First-principles data

Calculations on Ag5AuInSn (I212121) with PBEsol yield an enthalpy of mixing ΔH_mix from the P4/mmm end members Ag6InSn and Au6InSn of -16.04 meV atom⁻¹.